{"compound": "tantalum nitride (TaN)", "space_group": "P-6m2, no. 187", "system": "randomly distributed Ta vacancies, defect-to-lattice-site ratio 5.9:100, corresponding to 12% of the tantalum positions", "method": "LDA on PBEsol geometries", "electronic density of states at the Fermi energy, N(EF) [states/(eV atom)]": 0.21}
{"compound": "structure obtained from a monolayer of MoS2 by exchanging 0.7 S/nm² for 2 O apiece", "system": "cell area 1.40 nm²", "method": "r2SCAN+rVV10", "pre-modification mean Bader charge of surface S that becomes bonded to 1 added O [e]": -0.66, "mean QTAIM (Bader) atomic charge of surface S in the modified surface, 1 added O attached [e]": 0.55, "dbb(S–Mo), mean over intact back bonds, before modification, surface S bonded to 1 added O [Å]": 2.403, "mean interatomic distance along intact S–Mo back bonds in the modified surface, for surface S binding 1 added O [Å]": 2.375}
{"compound": "isolated system of one neutral chlorine atom and one neutral thallium atom", "system": "zero of energy at infinitely separated atoms, lowest electronic state obtained", "method": "scalar-relativistic LDA", "remark": "not checked against measurements; lacks spin-orbit coupling, which matters here", "pair potential V(r) at r = 1.6 Å [eV]": 8.874, "pair potential V(r) at r = 1.8 Å [eV]": 0.616, "pair potential V(r) at r = 2 Å [eV]": -3.097, "pair potential V(r) at r = 2.2 Å [eV]": -4.618}
{"compound": "aluminum nitride (AlN)", "space_group": "P6_3mc, no. 186", "system": "hexagonal wurtzite, stretched by the same strain along both axes in (0001), thickness unconstrained", "method": "r2SCAN", "remark": "not checked against measurements", "theoretical biaxial strength at the first true-stress peak [GPa]": 25.2, "biaxial engineering strain at peak stress [%]": 7.5, "ideal biaxial strength normalised to the biaxial modulus (σ_max/M)": 0.051}
{"compound": "amorphous Si3N4 with 4.3 NH2 and 4.3 NH per nm²", "system": "reaction N-H* + Ru(tmm)(CO)3 → N-Ru(CO)3(tmm·H)* (Ru(tmm)(CO)3 = tricarbonyl(trimethylenemethane)ruthenium) at a full inhibitor layer of dichlorodimethylsilane (bound by SiMe2Cl2 + H* → SiC2H6Cl* + HCl; 2.6 per nm²), less one molecule per cell,, 1.16 nm² cell, gas at 10 Pa", "method": "transition-state theory on HSE06-D3(BJ)//r2SCAN+rVV10", "remark": "not checked against measurements; from a constrained structure, not a true saddle; its edge-sharing tetrahedra may be unusually reactive; one patch of a glass that a learned potential made; the slab has a lower form; the true top may be higher; with estimated vibrations", "Arrhenius activation energy for reaction from the adsorbed state (250 °C) [eV]": 1.23, "log10 of the first-order rate constant for reaction of the adsorbed species, in s⁻¹, at 250 °C": 1.3, "log10(k_−1/s⁻¹) for the reverse step at 250 °C": 6.7, "base-10 logarithm of the per-site forward rate in s⁻¹ at 250 °C, assuming no reverse reaction": -7.2}
{"compound": "(2×2) oxygen-covered Ru(0001) surface (¼ ML in threefold hcp sites)", "system": "HfCl4 adsorbed, supercell area of 1.01 nm²", "method": "r2SCAN+rVV10", "nearest-neighbor distance from the molecule's Hf to surface O [Å]": 2.01, "nearest-neighbor distance from the molecule's Hf to surface Ru [Å]": 2.74, "nearest-neighbor distance from the molecule's Cl to surface Ru [Å]": 2.49, "maximum Hf-Cl bond strain in the molecule on adsorption [%]": 10, "sum of the Bader net atomic charges over the adsorbed molecule [e]": 0.00}
{"compound": "gas-phase dissociation SiMe3(acac)⁻ → SiMe2(acac)⁻ (rearranged) + CH3", "system": "acac: acetylacetonato", "method": "ωB97M-V//ωB97X-D3(BJ)", "remark": "not checked against measurements", "dissociation energy at 0 K [eV]": 2.12}
{"compound": "RuAl(110) (clean surface)", "system": "C atom (bonded to 2 O and C, and to Ru of the surface) of intact adsorbed acetic acid, areal coverage of 1.00 per square nanometer", "method": "r2SCAN ΔSCF on r2SCAN+rVV10 geometries", "remark": "its lab check passed, but had no case like this", "binding energy of the C 1s photoemission line (zero at the Fermi level, calibrated using one measured line) [eV]": 286.84}
{"compound": "melt-quenched amorphous InGaZnO4 (quench rate 270 K/ps)", "system": "Ga atom (bonded to 4 O; 3.51 Å from the defect) at an O vacancy (charge +2; the missing O was bonded to 2 In and 2 Zn; nearest metals In at 2.2 Å, In at 2.4 Å, Zn at 2.7 Å, Zn at 2.9 Å and Zn at 3.1 Å)", "method": "LAK on r2SCAN geometries", "remark": "such values missed their lab check; a learned potential made the glass; the sign means little, as η is near 1", "gallium-71 quadrupolar coupling C_Q [MHz]": 12.4}
{"compound": "otherwise H-covered 4H-SiC(000-1)", "system": "reaction SiH3* → SiH2* + H* (decomposition of an adsorbed fragment; the group's H moves to a surface C atom that is two bonds from its site) at two neighbouring top atoms (C-SiH3 and bare C), surface supercell of 0.98 nm²", "method": "transition-state theory on ωB97M-V//r2SCAN+rVV10 with a CCSD(T) cluster correction", "remark": "r2SCAN+rVV10 missed its lab check on barriers", "log10[k(1100 °C)/s⁻¹]": 9.9, "log10[k(1350 °C)/s⁻¹]": 10.4, "log10[k(1600 °C)/s⁻¹]": 10.7}
{"compound": "α-quartz SiO2", "system": "hydrogen–hydrogen complex (H_i–H_i), charge 0, C2 symmetry, atom: one of the defect's two H, with 1 H as neighbours", "method": "r2SCAN", "maximum eigenvalue of the atom's 3×3 on-site Hessian block (all other atoms frozen) [eV/Å²]": 38.3, "on-site force constant along the intermediate principal axis (all other atoms fixed) [eV/Å²]": 2.57, "minimum principal value of the onsite force-constant tensor Φii (all other atoms clamped) [eV/Å²]": 0.86, "H − D isotopic difference in harmonic zero-point vibrational energy (ZPVE) [meV]": 67}
{"compound": "amorphous In-Zn oxide (In:Zn = 1:2)", "system": "H atom (neighbours Zn at 1.83 Å (which has 3 O), In at 1.95 Å (4 O), In at 2.16 Å (5 O); nearest O at 2.72 and 2.75 Å) at an O vacancy holding one H (charge +1; as H on metal; the missing O was bonded to 2 In and 2 Zn; nearest metals Zn at 1.9 Å, In at 2.1 Å, In at 2.3 Å, Zn at 2.9 Å and Zn at 3.5 Å)", "method": "HSE06 on r2SCAN geometries", "remark": "such values missed their lab check, which had only other elements; a learned potential made the glass; the sign means little, as η is near 1", "C_Q(²H) [MHz]": 0.034, "EFG tensor asymmetry": 0.93}